B4 Co1 Fe3 in Pm, -3.6% biaxial strain parallel to (010), zero out-of-plane strain | DFT (PBE) | D(E) averaged from about 0.2 eV below to about 0.2 eV above EF: 0.702 states/eV per atom | electron spin polarization in an energy window around EF: -73.95 % | largest atomic spin magnetic moment: 1.107 μB | E(ε) − E(0): 44.99 meV atom⁻¹ | average in-plane normal stress (+ tensile, − compressive): -27.32 GPa